trigonal Rb3MgGe2Br9 in No. 164; r2SCAN+rVV10 shifted to the HSE06 gap; computed excess of the optical onset over the energy gap: 0.09 eV; threshold energy for direct absorption of 10 per micrometer: 2.98 eV; coefficient of direct absorption for 589 nm light: 0.00 per μm; ideal solar cell efficiency for a 0.5 μm thick absorber with direct absorption only: 9.8 %
tetragonal barium silver telluride (BaAg4Te3) in No. 123; r2SCAN+rVV10 shifted to the HSE06 gap; computed excess of the optical onset over the energy gap: 0.27 eV; threshold energy for direct absorption of 10 per micrometer: 2.14 eV; coefficient of direct absorption for 589 nm light: 9.0 per μm; ideal solar cell efficiency for a 0.5 μm thick absorber with direct absorption only: 22.2 %
tetragonal cobalt iridium oxide (Co2IrO6) in No. 136; r2SCAN+U shifted to the HSE06 gap; computed excess of the optical onset over the energy gap: 0.17 eV; threshold energy for direct absorption of 10 per micrometer: 1.31 eV; coefficient of direct absorption for 589 nm light: 31 per μm; ideal solar cell efficiency for a 0.5 μm thick absorber with direct absorption only: 27.3 %
SrGdAuTe3 in Cmcm; r2SCAN+rVV10 shifted to the HSE06 gap; computed excess of the optical onset over the energy gap: 0.32 eV; threshold energy for direct absorption of 10 per micrometer: 2.40 eV; coefficient of direct absorption for 589 nm light: 5.3 per μm; ideal solar cell efficiency for a 0.5 μm thick absorber with direct absorption only: 22.6 %